Compound	Space group	System	Theory	Remark	Result
zinc-blende GaP	F-43m	Cd on Ga's site next to O on P's site, charge 0, atom: P with 3 Ga at 2.32 to 2.35 Å and 1 Cd at 2.50 Å, 2.5 Å from the defect	HSE06 ΔSCF on r²SCAN geometries	such values missed their lab check, which had only other elements; one k-point can split like atoms by about 0.3 eV	P 2p core-level binding energy shift from the defect-free crystal -0.40 eV
InP	-	defect pair of a P-on-In antisite and a P-on-In antisite, charge -2, atom: P with 3 P at 2.16 to 2.23 Å, part of the defect	PBEsol ΔSCF on r²SCAN geometries	such values missed their lab check, which had only other elements; one k-point can split like atoms by about 0.3 eV	P 2p core-level binding energy shift from the defect-free crystal 0.77 eV
hafnon (HfO₄Si)	-	defect pair of a P-on-Si substitution and a B-on-Si substitution, charge 0, atom: P with 4 O at 1.54 Å, part of the defect	PBEsol ΔSCF on r²SCAN geometries	such values missed their lab check, which had only other elements	P 2p binding energy minus that of phosphorus substituting for silicon in charge state +1 -0.27 eV
ZrSiO4	I41/amd	P on Si's site next to Y on Zr's site, charge 0, atom: P with 4 O at 1.53 to 1.55 Å, part of the defect	HSE06 ΔSCF on r²SCAN geometries	such values missed their lab check, which had only other elements	P 2p binding energy minus that of phosphorus substituting for silicon in charge state +1 -0.42 eV